Computed values

r2SCAN+rVV10 with HSE06 band edges gives Ta5Si3(101) on an AlPO4(10-10) substrate (remark: this method failed a lab check: a barrier's change between two metals on one substrate) an n-type Schottky barrier height of 0.702 eV and a p-type Schottky barrier height of 7.14 eV.
r2SCAN+rVV10 gives a BaMg2As2(0001)/SrTiO3(100) stack, fit 2 an ideal work of separation (W_sep) of 1.45 J/m², a minimum atom–atom distance between film and substrate of 2.06 Å and an interface dipole (ID) of 0.123 eV.
r2SCAN+rVV10 with HSE06 band edges gives the 2D heterostructure SnS2/ZnPS3 (remark: this method failed a lab check: barrier for holes) a valence band lineup (ZnPS3 measured from SnS2) of 0.626 eV.
r2SCAN+rVV10 with HSE06 band edges gives NaInSe2(10-14) on top of CuInSe2(110) a valence band lineup (NaInSe2 measured from CuInSe2) of -1.03 eV and a conduction band lineup (NaInSe2 measured from CuInSe2) of 0.0112 eV.
r²SCAN gives Y3Rh2Cu (space group #164) an E_f of -0.66 eV atom⁻¹.
r2SCAN+rVV10 with HSE06 band edges gives RuO2(110) on a SrTiO3(100) substrate, fit 2 (remark: this method failed a lab check: a barrier's change between two metals on one substrate) an n-type Schottky barrier height of 1.48 eV and a p-type Schottky barrier height of 1.85 eV.
r2SCAN+rVV10 predicts that a MoO3(100)/AlNbO4(001) stack has an ideal work of separation (W_sep) of 0.332 J/m², a minimum atom–atom distance between film and substrate of 2.21 Å and an interface dipole (ID) of -0.389 eV.
r2SCAN+rVV10 with HSE06 band edges gives the 2D heterostructure arsenene/MoS2 a conduction band lineup (arsenene measured from MoS2) of 0.565 eV.
r2SCAN+rVV10 gives a ScPd3(111)/cubic HfO2(111) stack (remark: this method failed a lab check: work of separation) an ideal work of separation (W_sep) of 1.41 J/m².
r2SCAN+rVV10 with HSE06 band edges predicts that Fm-3m Au(100) on R-3m NaHoS2(10-14), fit 2 (remark: this method failed a lab check: a barrier's change between two metals on one substrate; 4f levels left out) has an n-type Schottky barrier height of 1.23 eV and a p-type Schottky barrier height of 1.88 eV.
HSE gives MgGa2GeO6 (space group #14) (carriers: electrons) a smallest vertical energy difference, up to 5 eV, between the electron band and the next band near the conduction band edge in HSE06 of 2.25 eV.
r2SCAN+rVV10 gives a CrB(111)/CaF2(110) stack (remark: this method failed a lab check: work of separation) an ideal work of separation (W_sep) of 0.622 J/m².
r2SCAN+rVV10 gives a Ba4Ta2O9(0001)/CaIn2P2(0001) stack an ideal work of separation (W_sep) of 0.620 J/m², a minimum atom–atom distance between film and substrate of 2.13 Å and an interface dipole (ID) of -2.89 eV.
r2SCAN+rVV10 gives a NiSi(001)/SrIn2O4(101) stack, fit 4 (remark: this method failed a lab check: work of separation) an ideal work of separation (W_sep) of 2.30 J/m².
r²SCAN gives Ga3Sr on amorphous SiO2 (remark: a learned potential made the glass) an effective work function (EWF) of 3.11 eV, a work function of the separated electrode of 2.58 eV and an unrelaxed interfacial separation energy per unit area of 1.81 J/m².
r2SCAN+rVV10 gives Pd(001) on top of MgTiO3(0001) an interfacial spacing d of 2.04 Å.
r2SCAN+rVV10 gives a NaBr(100)/RuSe2(100) stack an ideal work of separation (W_sep) of 0.534 J/m², a minimum atom–atom distance between film and substrate of 2.88 Å and an interface dipole (ID) of -0.889 eV.
r2SCAN+rVV10 gives a Hf3Te2(001)/TiN(100) stack, fit 2 an ideal work of separation (W_sep) of 0.661 J/m², a minimum atom–atom distance between film and substrate of 3.16 Å and a Φ(Hf3Te2) − Φ(TiN) of 1.37 eV.
r2SCAN+rVV10 predicts that a Nb(110)/MoSi2(001) stack has an ideal work of separation (W_sep) of 4.40 J/m², a minimum atom–atom distance between film and substrate of 2.41 Å and a Φ(Nb) − Φ(MoSi2) of 0.105 eV.
HSE06+SOC gives the interface of GaN with Ga0.6875Al0.3125N (substrate: GaN(10−10)) (remark: this method failed a lab check: barrier for holes) a valence band lineup (GaN measured from Ga0.6875Al0.3125N) of 0.180 eV.
r2SCAN+rVV10 gives P21/c MoO2(010) on I41/amd YSi2(001) an ideal work of separation (W_sep) of 1.98 J/m², a minimum atom–atom distance between film and substrate of 1.65 Å and a Φ(MoO2) − Φ(YSi2) of 1.65 eV.
r2SCAN+rVV10 with HSE06 band edges predicts that I-42m NiSi3P4(102) on P42/nmc ZrO2(100) has a valence band lineup (NiSi3P4 measured from ZrO2) of 4.65 eV and a conduction band lineup (NiSi3P4 measured from ZrO2) of -0.127 eV.
r2SCAN+rVV10 with HSE06 band edges gives AuSn4(010) on a RuTe2(100) substrate (remark: this method failed a lab check: a barrier's change between two metals on one substrate) an n-type Schottky barrier height of -0.135 eV and a p-type Schottky barrier height of 0.836 eV.
r2SCAN+rVV10 gives a Mg(10-11)/MgF2(100) stack, fit 2 a minimum atom–atom distance between film and substrate of 2.03 Å and an interface dipole (ID) of 0.0123 eV.
r2SCAN+rVV10 with HSE06 band edges predicts that CsF(100) on top of KCuO2(010) has a valence band lineup (CsF measured from KCuO2) of -2.02 eV and a conduction band lineup (CsF measured from KCuO2) of 2.39 eV.
r2SCAN+rVV10 gives a Ti2AlC(0001)/MgTa2O6(101) stack a minimum atom–atom distance between film and substrate of 1.95 Å and an interface dipole (ID) of 1.07 eV.
r2SCAN+rVV10 predicts that the 2D heterostructure WTeS/In2Se3-tet has a binding energy between the layers of 14.9 meV/Å², a vdW gap width of 3.38 Å and an interfacial dipole shift of 0.0229 eV.
r2SCAN+rVV10 gives a LuIr2(110)/La2Zr2O7(110) stack a minimum atom–atom distance between film and substrate of 2.06 Å and an interface dipole (ID) of 1.31 eV.
r2SCAN+rVV10 gives a rhombohedral GeTe(11-20)/WSe2(0001) stack an ideal work of separation (W_sep) of 0.286 J/m², a minimum atom–atom distance between film and substrate of 3.58 Å and an interface dipole (ID) of 0.0223 eV.
r2SCAN+rVV10 with HSE06 band edges gives Pnma SrIn2O4(001) on F-43m BP(100) a valence band lineup (SrIn2O4 measured from BP) of -3.37 eV and a conduction band lineup (SrIn2O4 measured from BP) of -1.83 eV.
r2SCAN+rVV10 gives a Mn2Au(001)/ScAs(100) stack an ideal work of separation (W_sep) of 1.71 J/m², a minimum atom–atom distance between film and substrate of 2.39 Å and a Φ(Mn2Au) − Φ(ScAs) of -0.383 eV.
r2SCAN+rVV10 gives a ScAuSn(110)/CuGaSe2(110) stack an ideal work of separation (W_sep) of 1.29 J/m², a minimum atom–atom distance between film and substrate of 2.53 Å and an interface dipole (ID) of -0.467 eV.